DFT results

- TiSi in Cmmm: LDA lattice constant a 3.578 Å, lattice constant b 4.098 Å, lattice constant c 3.768 Å
- tetragonal TiAu₄ in I4/m, Ta_Ti center, 16.7% Ta: LDA lattice constant a 6.411 Å, lattice constant c 3.955 Å, mean distance from the doped site to its 12 nearest neighbours 2.835 Å, change in volume per atom 0.475 %